With r2SCAN+rVV10, we obtain for the reaction O-Al(OMe)2* + H2O → O-Al(OH)(OMe)* + MeOH (co-reactant's ligand exchange; following O-H* + Al(OMe)3 → O-Al(OMe)2* + MeOH; the grafted Al is bonded to one O and two OH of the surface) on α-Al2O3(0001) hydroxylated to 15.3 bridging OH/nm² (1.37 nm² cell) (remark: not checked against measurements) an adsorption energy before reaction (negative if bound) of -0.76 eV, a reaction energy (from the separated reactants to the separated products) of 0.08 eV, a reaction energy (from the separated reactants to the separated products, at the best site found) of -0.04 eV, a reaction energy (from the separated reactants to the adsorbed products, before desorption) of -0.44 eV and a desorption energy of the gaseous product of 0.52 eV. Calculations on the gas-phase dissociative ionization e⁻ + Nb(O)Et3 → Nb(O)Et2⁺ + C2H5 + 2 e⁻ with PBE0-D3(BJ)//ωB97X-D3(BJ) (remark: not checked against measurements) yield a thermochemical threshold energy at 0 K of 8.97 eV. With r2SCAN+rVV10, we obtain for a single Cr adatom on Au(100) an energy change on exchange with a surface atom of -0.363 eV. Calculations on the reaction O-H* + SnBr4 → O-SnBr3* + HBr (first ligand exchange) on OH-terminated α-cristobalite SiO2(101) with 4.9 OH nm⁻² as single silanols (1.63 nm² cell) with HSE06-D3(BJ)//r2SCAN+rVV10 (remark: r2SCAN+rVV10 missed its lab check on barriers) yield an activation barrier (from the adsorbed state) of 0.86 eV, a transition-state energy (relative to the separated reactants) of 0.15 eV, a reverse barrier (from the adsorbed products) of 0.32 eV and an overall barrier (largest rise from any state to a later one, desorption included) of 1.08 eV.